We ran r2SCAN+U+rVV10 on MnF4 (space group Pnma, no. 62) and found that its hole mass along the b-axis is 7.0 m₀. We ran r2SCAN+rVV10 on Cs3AlTe3 (space group P21/c, no. 14) and found that its effective hole mass along a direction tilted 3° from the c axis is 3.3 m₀, its hole mass along the b-axis is 12 m₀ and its hole mass 3° off the bc-plane normal is 12 m₀. When CuTiTeO6 (space group C2/c, no. 15) is calculated with r²SCAN, the m_h* along [10−1] is 5.7 m₀, the hole mass 29° off the bc-plane normal is 12 m₀ and the hole mass along the b-axis is 12 m₀. When Zr2Sb2S7 (space group Imm2, no. 44) is calculated with r2SCAN+rVV10, the hole mass along the b-axis is 0.69 m₀, the hole mass along the a-axis is 2.2 m₀ and the effective mass of holes in the c direction is 3.4 m₀.